| formula | symmetry | method | result |
|---|---|---|---|
| orthorhombic NbRuSi | Pnma, No. 62 | DFT (r2SCAN) | C11 369 GPa; C12 185 GPa; C13 157 GPa; C22 321 GPa; C23 197 GPa; C33 413 GPa |
| orthorhombic YPdIn2 | Cmcm, No. 63 | DFT (r2SCAN) | optical dielectric constant (real part, 633 nm) -3.2; imaginary part of the dielectric constant at a wavelength of 633 nm 19 |
| monoclinic SrZnSb | C2/m, No. 12 | r2SCAN+rVV10 | closest Zn–Zn contact distance 2.56 Å; shortest Zn–Sb bond length 2.78 Å; shortest Sr–Sb bond length 3.23 Å |
| Zr3BS2 | C2/m | DFT (r2SCAN) | maximum ρλ over the transport axes 56.1 ×10⁻¹⁶ Ω m² |
| orthorhombic RaPaO3 | Pnma, No. 62 | hybrid DFT (HSE06) | computed E_g 1.75 eV |
| tetragonal ordered Zr2Sn0.5Si0.5 | P4/mcc, No. 124 | DFT (r2SCAN) | C_abs/V of a small sphere in water (400–700 nm) 16 μm²/μm³; C_abs/V of a small sphere in water (700–1350 nm) 5.1 μm²/μm³ |
| tetragonal Ta3Ni4 | I4/mmm, No. 139 | DFT (r2SCAN) | bulk modulus B_0 231 GPa |
| NaMgHgF5 | C2/c | DFT (r2SCAN) | computed SOC-corrected minimum direct gap 3.05 eV |
| monoclinic Ba2CuZnCr2F14 | C2/c, No. 15 | r2SCAN+U | formation energy -3.19 eV/atom |
| orthorhombic BaZnP14 | Pnma, No. 62 | DFT (r2SCAN) | electric field gradient V_zz at Ba 6.48 ×10²¹ V/m²; EFG asymmetry (Ba) 0.80; magnitude of C_Q(Ba) 37.0 MHz; highest NQR transition frequency for Ba 20.4 MHz; electric field gradient V_zz at Zn -2.87 ×10²¹ V/m²; EFG asymmetry (Zn) 0.16 |
| tetragonal Ti2MnCoIr2Ga2 | P-4m2, No. 115 | DFT (r2SCAN) | saturation magnetisation μ_0M_s 0.19 T; P(E_F) -15 % |
| C14H16CdCl4N2 | P21/c | r2SCAN+rVV10 | formation energy -0.27 eV/atom |
| rhombohedral Cd2ZnTeO6 | R3, No. 146 | hybrid DFT (HSE06) | computed E_g 2.66 eV |
| Fr2NaAcI6 | Fm-3m | hybrid DFT (HSE06) | computed E_g 4.51 eV |
| monoclinic K2Li2SrF7 | C2/m, No. 12 | DFT (r2SCAN) | electric field gradient V_zz at K -0.40 ×10²¹ V/m²; EFG asymmetry (K) 0.57; magnitude of C_Q(K) 0.585 MHz; highest NQR transition frequency for K 0.308 MHz; electric field gradient V_zz at Li 0.073 ×10²¹ V/m²; EFG asymmetry (Li) 0.34 |
| triclinic Re2Sb4O13 | P-1, No. 2 | r2SCAN+rVV10 | 5d-projected electron count per Re site in the occupied bands 3.9; barycentre of the filled part of the Re 5d band referenced to the valence band edge E_v -5.40 eV; 5s-projected electron count per Sb site in the occupied bands 1.6; barycentre of the filled part of the Sb 5s band referenced to the valence band edge E_v -5.67 eV; 5p-projected electron count per Sb site in the occupied bands 1.4; barycentre of the filled part of the Sb 5p band referenced to the valence band edge E_v -3.44 eV |